Computed values

At the r2SCAN level, Sn₃Ge₂Si₇ (Cm) shows a shortest distance from Sn to its first shell of neighbours of 2.539 Å and a longest distance from Sn to its first shell of neighbours of 2.757 Å.
At the r2SCAN level, Si₈Ge₃C₃Sn₂ (Pm) shows a shortest distance from Sn to its first shell of neighbours of 2.205 Å and a longest distance from Sn to its first shell of neighbours of 2.608 Å.
At the r²SCAN+rVV10 level, SnMoSe4 (Cm) shows a shortest distance from Sn to its first shell of neighbours of 2.749 Å and a longest distance from Sn to its first shell of neighbours of 2.897 Å.